K4AcPu3O12 (C2/m); r2SCAN+U; total spin magnetization with SOC 6.64 μB per formula unit
CaMn₂HfO₆ (R3, #146); r2SCAN+U; total spin magnetization with SOC 8.00 μB per formula unit
Ba₆Ir₅O₁₆ (Cmce, #64); r2SCAN meta-GGA; total spin magnetization with SOC 0.26 μB per formula unit
Ag₅PtCl₁₂ (P1̄, #2); r2SCAN+rVV10; total spin magnetization with SOC 2.98 μB per formula unit
KNp₄O₁₂ (Im3̄m, #229); r2SCAN meta-GGA; total spin magnetization with SOC 0.36 μB per formula unit
Ba₂RhPt (R3m, #160); r2SCAN+rVV10; total spin magnetization with SOC 0.63 μB per formula unit
WCo10B3 (Fm-3m); r2SCAN meta-GGA; total spin magnetization with SOC 10.91 μB per formula unit
MgTa₃Fe₈ (P3m1, #156); r2SCAN meta-GGA; total spin magnetization with SOC 15.32 μB per formula unit
Y₅NiSb₂ (Pnma, #62); r2SCAN+rVV10; total spin magnetization with SOC 1.12 μB per formula unit
Th₃VN₆ (Cmc2₁, #36); r2SCAN meta-GGA; total spin magnetization with SOC 0.93 μB per formula unit
Sc₁₂Co₅Sb (Immm, #71); r2SCAN meta-GGA; total spin magnetization with SOC 0.18 μB per formula unit
Y3IrSn2 (Pnma); r2SCAN meta-GGA; total spin magnetization with SOC 0.25 μB per formula unit
HfZr₂Sb₃ (Cmcm, #63); r2SCAN meta-GGA; total spin magnetization with SOC 0.36 μB per formula unit
Ba₂Sr₃Sn₄ (P2₁/c, #14); r2SCAN meta-GGA; total spin magnetization with SOC 0.68 μB per formula unit
Sc₅GaSb₃ (Pnma, #62); r2SCAN meta-GGA; total spin magnetization with SOC 0.66 μB per formula unit
Tl2Mo9S11 (R-3); r2SCAN meta-GGA; total spin magnetization with SOC 1.14 μB per formula unit
Ta7(P2O7)8 (P-1); r2SCAN meta-GGA; total spin magnetization with SOC 2.86 μB per formula unit
Sb₁₇S₂₇ (P1, #1); r2SCAN+rVV10; total spin magnetization with SOC 0.95 μB per formula unit
Cs5Sb2Br12 (C2/m); r2SCAN+rVV10; total spin magnetization with SOC 0.89 μB per formula unit
Ba₁₂Pt₂Bi₅ (C2/m, #12); r2SCAN+rVV10; total spin magnetization with SOC 0.97 μB per formula unit
Ca₃Pt₆Al₂ (Im3̄m, #229); r2SCAN meta-GGA; total spin magnetization with SOC 0.29 μB per formula unit
Y₂HfZn₆ (P6/mmm, #191); r2SCAN meta-GGA; total spin magnetization with SOC 0.24 μB per formula unit
La₈Sn₅S (I4̄, #82); r2SCAN meta-GGA; total spin magnetization with SOC 0.94 μB per formula unit
Ca5Zn2Bi (I4/mcm); r2SCAN meta-GGA; total spin magnetization with SOC 1.34 μB per formula unit
AuNb4P2S20 (C2/c); r2SCAN+rVV10; total spin magnetization with SOC 1.00 μB per formula unit
Cs₅Tl₂Br₁₂ (P1̄, #2); r2SCAN+rVV10; total spin magnetization with SOC 0.99 μB per formula unit
V₃Ir₂Pt (Imma, #74); r2SCAN meta-GGA; total spin magnetization with SOC 0.22 μB per formula unit
Sc₄InSbO (Cmcm, #63); r2SCAN meta-GGA; total spin magnetization with SOC 1.65 μB per formula unit
NbNi₅Pt₂ (Pbam, #55); r2SCAN meta-GGA; total spin magnetization with SOC 1.89 μB per formula unit
TaNi₄ (I4/m, #87); r2SCAN meta-GGA; total spin magnetization with SOC 0.00 μB per formula unit
Rb₃Np₃SnSe₈ (P2/m, #10); r2SCAN+rVV10; total spin magnetization with SOC 10.55 μB per formula unit
ScTi₃Sb₂ (I4mm, #107); r2SCAN meta-GGA; total spin magnetization with SOC 1.29 μB per formula unit